{"compound": "orthorhombic GaTa2V2Se8", "space_group": "Imm2, #44", "method": "DFT-r2SCAN", "formation enthalpy [eV atom⁻¹]": -0.95}
{"compound": "HfZrZn3", "space_group": "Cmcm", "method": "DFT-r2SCAN", "formation enthalpy [eV atom⁻¹]": -0.29}
{"compound": "NiPtO4", "space_group": "Cmmm", "method": "r2SCAN+U", "formation enthalpy [eV atom⁻¹]": -0.74}
{"compound": "monoclinic Ba2CrTaSe6", "space_group": "C2/m, #12", "method": "r2SCAN+rVV10", "formation enthalpy [eV atom⁻¹]": -1.46}
{"compound": "monoclinic Rb3USe4", "space_group": "P2/c, #13", "method": "r2SCAN+rVV10", "formation enthalpy [eV atom⁻¹]": -1.48}
{"compound": "tetragonal La4YS5", "space_group": "I4/m, #87", "method": "DFT-r2SCAN", "formation enthalpy [eV atom⁻¹]": -2.39}
{"compound": "rhombohedral CuCoTe6", "space_group": "R-3, #148", "method": "DFT-r2SCAN", "formation enthalpy [eV atom⁻¹]": 0.06}
{"compound": "rhombohedral Cs4La3NpS8", "space_group": "R-3m, #166", "method": "r2SCAN+rVV10", "formation enthalpy [eV atom⁻¹]": -2.13}